Simulation summary

1. alpha-quartz silicon(IV) oxide (space group P3221), H interstitial next to Ga on the Si site (H_i–Ga_Si), C1 geometry, q = 0: HSE06 at r²SCAN's lattice d(H–O) at the defect 0.975 Å, H···A distance (A = nearest acceptor faced by the defect H, here O) 2.159 Å
2. alpha-aluminum(III) oxide, H interstitial next to Mg on the Al site (H_i–Mg_Al), C1 geometry, q = +2: DFT-r2SCAN d(H–O) at the defect 0.996 Å, H···A distance (A = nearest acceptor faced by the defect H, here O) 1.692 Å, net spin magnetic moment 2 μ_B
3. wurtzite ZnO (space group P63mc), Mg on Zn's site next to interstitial H, charge +1, Cs symmetry: PBEsol at r²SCAN's lattice d(H–O) at the defect 0.981 Å, H···A distance (A = nearest acceptor faced by the defect H, here O) 2.578 Å, average distance between the defect Mg atom and 4 neighboring O atoms 1.972 Å